DFT results

Q: What does r²SCAN+U give for Cs$_2$UOI$_5$ in I4mm, #107?
A: The number of electrons in occupied 5p states per Cs atom is 6.0, the occupied Cs 5p band center relative to the valence band maximum is -7.48 eV, the number of electrons in occupied 6d states per U atom is 2.3, the occupied U 6d band center relative to the valence band maximum is -2.98 eV, the number of electrons in occupied 5f states per U atom is 2.7 and the occupied U 5f band center relative to the valence band maximum is -1.04 eV.

Task: estimate the r²SCAN result for LaCu$_5$Ga$_2$ in Immm, #71.
Answer: number of electrons in occupied 4s states per Ga atom 1.3, centre of gravity of the occupied Ga 4s states with respect to the Fermi energy -6.58 eV, number of electrons in occupied 4p states per Ga atom 2.6 and centre of gravity of the occupied Ga 4p states with respect to the Fermi energy -2.75 eV